crystal, space group, case, functional, calculated direct band gap [eV]
SnGe5N8, #6, "(001) biaxial strain, ε = -3.6%", HSEsol, 3.093